DFT results

compound; case; theory; remark; net areal density of Ir atoms added per cycle at 100 °C [atoms/nm²]
thermal ALD of Ir on Ir(111) from Ir(C2H4)2Cp, then O2, then CH3OH; doses: 10 Pa for 2 s then 100 Pa for 10 s then 100 Pa for 10 s, with 5 s purges; a mean-field microkinetic model on rev-vdW-DF2 (worse than guessing on published processes); "this model missed its lab check; the model has no sink for the precursor's carbon, so any that stays limits growth; no growth of Ir, with solid C favoured; that may be false, as this functional puts deposition too far uphill; not yet steady"; 0.014